Computed values

Task: estimate the r²SCAN result for monoclinic PtRuTi [Cm, No. 8].
Answer: density of states at the Fermi level 0.57 per eV per atom

Task: estimate the r2SCAN+rVV10 result for NaCl-type BiEr.
Answer: density of states at the Fermi level 0.12 per eV per atom